Computed values

| Crystal | Space group | Case | Functional | Remark | Result |
|---|---|---|---|---|---|
| gaseous TaH | - | - | PBE0-D3(BJ) | spin-orbit coupling is treated only roughly; a ground state's spin is unsure | molecular dipole 1.57 D; energy of the highest-lying occupied molecular orbital -5.21 eV; calculated ΔE$_{HOMO}$-LUMO 2.89 eV; zero-point correction 11.1 kJ mol⁻¹; S°_298 218 J/(mol K); harmonic wavenumber of the most intense infrared absorption 1857 1/cm |
| HfSiO4 | I41/amd | N on O's site next to interstitial H, charge 0 | DFT (r2SCAN) | such values missed their lab check, which had only other elements; the frozen core may make Hf's shifts 10 to 20% too large | ΔE$_B$(Hf 4f) w.r.t. perfect bulk (initial-state approx., 1 atom, 2.2 Å from defect center) -0.17 eV; ΔE$_B$(Hf 4f) w.r.t. perfect bulk (initial-state approx., 1 atom, 2.4 Å from defect center) -0.16 eV; ΔE$_B$(Hf 4f) w.r.t. perfect bulk (initial-state approx., 1 atom, 4.7 Å from defect center) -0.08 eV |
| single iodine solute atom on a substitutional site 2.2 Å below the (111) surface of rhodium | - | - | rev-vdW-DF2 | - | vertical position of I above the clean surface's outermost atoms -1.92 Å; I displacement from the ideal lattice site 0.24 Å; shortest d(I–Rh) 2.65 Å; Bader effective charge of I 0.46 e; max. host atom displacement 0.18 Å |
| β-Si3N4(0001) with 6.0 Cl and 6.0 NH per nm² | - | aniline adsorbed, 1.50 nm² cell | r2SCAN+rVV10 | - | difference in cell dipole moment, after minus before adsorption (positive if its positive end points outward) 0.11 e Å; zero-point energy correction to the adsorption energy 0.02 eV; ΔS$_{ads}$ (harmonic, 250 °C, 1 bar) -157 J/(mol K) |
| O-site F in amorphous Ga-Zn mixed oxide ([Ga]:[Zn] = 5:1) | - | at an O site originally bonded to Ga at 1.85 Å, Ga at 1.86 Å, Ga at 1.96 Å | DD-PBE0 | a learned potential made the glass; not checked against measurements; one site in one model; may include the glass's own relaxation | (-1/+1) CTL below the CBM 0.37 eV |
| clean Cu(111) vs. amorphous SiO$_2$ with 4.1 OH/nm² | - | initial uptake of HfI4 with no inhibitor, precursor at 10 Pa | transition-state theory on rev-vdW-DF2//r2SCAN+rVV10 (no better than guessing on published processes) | this method missed its lab check on sticking probabilities; first steps on ideal surfaces, not a film's selectivity; one patch of a glass that a learned potential made; the reference surface relaxed to a lower form; the slab has a lower form; this approach missed its lab check on selectivity; uptake on Cu(111) may be too high | log10 uptake rate on Cu(111) minus log10 uptake rate on SiO$_2$ at 150 °C 0.0; log10 uptake rate on Cu(111) minus log10 uptake rate on SiO$_2$ at 250 °C 0.0; log10 uptake rate on Cu(111) minus log10 uptake rate on SiO$_2$ at 350 °C -0.8 |
| isolated Cu adatom on an unsupported hBN monolayer | - | - | hybrid DFT (HSE06) | such sites, shapes and spins missed their lab check | overall spin moment when the charge is -1 0.0 μB; d(Cu–B) to the nearest neighbour at q = -1 2.22 Å; net atomic charge of Cu from Bader analysis, charge state -1 -0.50 e |
| tetragonal P42/nmc phase of HfO$_2$ with 3.12% of the O sublattice left vacant without charge compensation | - | stress-free, Hf32O62 cell | r2SCAN+rVV10 | - | calculated density 10.602 g/cm3; effective polar phonon frequency 154 1/cm |